{"compound": "Pt3Al", "space_group": "Pm-3m", "method": "r2SCAN+D3(BJ)", "N(E) within ~0.4 eV of EF [states/eV per atom]": 0.573}
{"compound": "Zr5TaGe4", "space_group": "P4/m", "method": "DFT-r2SCAN", "N(E) within ~0.4 eV of EF [states/eV per atom]": 0.603}
{"compound": "La2BiO2", "space_group": "I4/mmm", "system": "Ga substituting for Bi, 1 in 5", "method": "DFT-HSE06", "N(E) within ~0.4 eV of EF [states/eV per atom]": 0.201}
{"compound": "ZrCo4Pd", "space_group": "F-43m", "method": "DFT-r2SCAN", "N(E) within ~0.4 eV of EF [states/eV per atom]": 1.023, "spin polarisation in the vicinity of the Fermi level [%]": -63.05, "largest atomic spin magnetic moment [μB]": 1.819}
{"compound": "SnSi3", "space_group": "P3m1", "system": "neutral Si vacancy (site 5 of 9), 48-atom cell", "method": "DFT-HSE06", "N(E) within ~0.4 eV of EF [states/eV per atom]": 0.104}
{"compound": "MnPt8", "space_group": "I4/mmm", "system": "neutral Mn-on-Pt antisite (Mn_Pt) (next to 2 Mn and 10 Pt), 27 atoms per supercell", "method": "r2SCAN+rVV10", "N(E) within ~0.4 eV of EF [states/eV per atom]": 0.917, "spin polarisation in the vicinity of the Fermi level [%]": 19.93, "largest atomic spin magnetic moment [μB]": 4.143}
{"compound": "La2PtPd3Al4", "space_group": "P-4m2", "method": "DFT-HSE06", "N(E) within ~0.4 eV of EF [states/eV per atom]": 0.606}
{"compound": "Zr3NbS8", "space_group": "R-3m", "system": "neutral S self-interstitial (S_i), 24 atoms per supercell", "method": "HISS", "N(E) within ~0.4 eV of EF [states/eV per atom]": 0.275}
{"compound": "Hf4PdCu", "space_group": "Cmmm", "method": "r2SCAN+D3(BJ)-ATM", "N(E) within ~0.4 eV of EF [states/eV per atom]": 0.591}
{"compound": "FeGa5", "space_group": "I4/mcm", "method": "BEEF-vdW", "N(E) within ~0.4 eV of EF [states/eV per atom]": 0.557, "spin polarisation in the vicinity of the Fermi level [%]": -36.44, "largest atomic spin magnetic moment [μB]": 1.169}
{"compound": "Cu2C3S3", "space_group": "P-1", "system": "Al substituting for C (site 1 of 3), 1 in 12", "method": "HSE12s", "N(E) within ~0.4 eV of EF [states/eV per atom]": 0.177}
{"compound": "Ti3VGeSi7", "space_group": "P2", "system": "neutral Ti vacancy (next to 2 Ge, 8 Si and 4 Ti), 36-atom cell", "method": "DFT-PBEsol", "N(E) within ~0.4 eV of EF [states/eV per atom]": 0.416}
{"compound": "Ca3Rh8In", "space_group": "R3m", "system": "Pt substituting for Rh (site 2 of 4), 1 in 32", "method": "AM05", "N(E) within ~0.4 eV of EF [states/eV per atom]": 1.062}
{"compound": "Sc2Ni3Si", "space_group": "P63/mmc", "system": "neutral Ni-site vacancy (V_Ni), 36 atoms per supercell", "method": "DFT (LDA)", "N(E) within ~0.4 eV of EF [states/eV per atom]": 0.658}
{"compound": "LaAg2O4", "space_group": "I41/a", "system": "neutral He interstitial defect (He_i), 28 atoms per supercell", "method": "DFT-r2SCAN", "N(E) within ~0.4 eV of EF [states/eV per atom]": 0.442}
{"compound": "TaWV2C4", "space_group": "P2/m", "system": "Cr substituting for W, 1 in 4", "method": "DFT-r2SCAN", "remark": "doubtful: the cells may be in different spin or electronic states, so their differences needn't come from the stated change", "N(E) within ~0.4 eV of EF [states/eV per atom]": 0.443}
{"compound": "Ti4Pt3", "space_group": "R-3", "method": "HSE03", "N(E) within ~0.4 eV of EF [states/eV per atom]": 0.753}
{"compound": "bcc Fe", "system": "substitutional Ta atom (Ta_Fe), 6.25% Ta doping", "method": "DFT-r2SCAN", "N(E) within ~0.4 eV of EF [states/eV per atom]": 0.697, "spin polarisation in the vicinity of the Fermi level [%]": -30.03, "total spin magnetic moment of the cell [μB]": 35.08, "largest atomic spin magnetic moment [μB]": 2.705}
{"compound": "Fe6BSi2", "space_group": "P31m", "system": "neutral Fe-site vacancy (V_Fe) (13-fold site), 27 atoms per supercell", "method": "DFT-PBEsol", "N(E) within ~0.4 eV of EF [states/eV per atom]": 0.704, "spin polarisation in the vicinity of the Fermi level [%]": -31.26, "total spin magnetic moment of the cell [μB]": 32.65, "largest atomic spin magnetic moment [μB]": 2.181}
{"compound": "Hf9BiSi5", "space_group": "C2/m", "system": "distant dopant pair", "method": "DFT-PBEsol", "N(E) within ~0.4 eV of EF [states/eV per atom]": 0.620, "pair binding energy (negative = bound) [eV]": -0.145}
{"compound": "TiRu2NiAlSi", "space_group": "I4mm", "method": "BEEF-vdW", "N(E) within ~0.4 eV of EF [states/eV per atom]": 0.478}
{"compound": "Y2Ni4GeAs3", "space_group": "P-4m2", "system": "Co replacing As (Co_As) (5-fold site), 8.33% Co doping", "method": "DFT-PBEsol", "N(E) within ~0.4 eV of EF [states/eV per atom]": 0.575, "spin polarisation in the vicinity of the Fermi level [%]": -10.28, "total spin magnetic moment of the cell [μB]": 2.19, "largest atomic spin magnetic moment [μB]": 1.570}
{"compound": "Ta2NbNi3Al6", "space_group": "Cm", "system": "neutral Ni-site vacancy (V_Ni) (next to 4 Al, 3 Ni and 4 Ta), 36 atoms per supercell", "method": "DFT-HSE06", "N(E) within ~0.4 eV of EF [states/eV per atom]": 0.476}
{"compound": "γ-MoC", "space_group": "P-6m2", "system": "Cr replacing Mo (Cr_Mo), substituted fraction x = 1/18", "method": "SOGGA", "N(E) within ~0.4 eV of EF [states/eV per atom]": 0.245}
{"compound": "Pd3AuP8", "space_group": "R-3", "system": "neutral P-site vacancy (V_P) (next to 1 Au, 1 P and 2 Pd), 24 atoms per supercell", "method": "DFT-PBEsol", "N(E) within ~0.4 eV of EF [states/eV per atom]": 0.286}
{"compound": "NiAl3", "space_group": "Pmmm", "system": "Ga replacing Al (Ga_Al) (next to 10 Al and 2 Ni), substituted fraction x = 1/24", "method": "DFT-PBEsol", "N(E) within ~0.4 eV of EF [states/eV per atom]": 0.375}
{"compound": "VPt3", "space_group": "Pm-3m", "system": "Re substituting for Pt, 1 in 24", "method": "SOGGA", "N(E) within ~0.4 eV of EF [states/eV per atom]": 1.012, "spin polarisation in the vicinity of the Fermi level [%]": 57.38, "total spin magnetic moment of the cell [μB]": 8.922, "largest atomic spin magnetic moment [μB]": 1.357}
{"compound": "TiWCo3Al3", "space_group": "P-4m2", "system": "neutral W-on-Co antisite (next to 4 Al, 4 Co and 4 W), 32-atom cell", "method": "DFT-r2SCAN", "N(E) within ~0.4 eV of EF [states/eV per atom]": 0.572, "spin polarisation in the vicinity of the Fermi level [%]": -26.36, "total spin magnetic moment of the cell [μB]": 21.23, "largest atomic spin magnetic moment [μB]": 1.820}
{"compound": "Sr2Pd3CuZn4", "space_group": "P-4m2", "method": "r2SCAN+SOC", "N(E) within ~0.4 eV of EF [states/eV per atom]": 0.352}
{"compound": "Ni2In3", "space_group": "P-3m1", "method": "AM05", "N(E) within ~0.4 eV of EF [states/eV per atom]": 0.353}
{"compound": "LaPdBi2", "space_group": "C2/m", "system": "neutral La self-interstitial (La_i), 32 atoms per supercell", "method": "DFT-PBEsol", "N(E) within ~0.4 eV of EF [states/eV per atom]": 0.504}
{"compound": "Ba2RhIr3Sn4", "space_group": "P-4m2", "system": "neutral Rh-on-Sn antisite (site 1 of 3), 30-atom cell", "method": "DFT-PBEsol", "N(E) within ~0.4 eV of EF [states/eV per atom]": 0.653}